{"compound": "NaCl-type AlN with 8.33% Ca and 8.33% Ge substitution on the cation sublattice", "system": "stress-free, one quasi-random Al40Ca4Ge4N48 cell", "method": "HSE06 on r2SCAN+rVV10 geometries", "remark": "this method missed its lab check", "calculated band gap E_g (counting any defect levels) [eV]": 4.05}
{"compound": "Ti(0001) with a terrace Cl density of 0.8 per nm²", "system": "etch step *TiCl2 + *Cl → TiCl3(g) (the Ti is an adatom, and takes Cl from the terrace), 1.19 nm² cell", "method": "r2SCAN+rVV10", "remark": "other bonds change too; r2SCAN+rVV10's magnetism here may be an artefact", "ΔZPE of the barrier [eV]": -0.02}
{"compound": "gas-phase dissociative electron attachment e⁻ + InCpCl2 → InCl2⁻ + Cp", "method": "ωB97M-V//ωB97X-D3(BJ)", "remark": "not checked against measurements", "thermochemical threshold E_th(0 K) [eV]": -1.12}
{"compound": "rhodium", "space_group": "Fm-3m, #225", "system": "jump of one solute Cr atom into a neighboring Rh vacancy, 2.69 Å jump with fractional vector 0, 0.5, 0.5", "method": "PBEsol", "remark": "not checked against measurements", "saddle-point energy relative to the initial state [eV]": 1.58}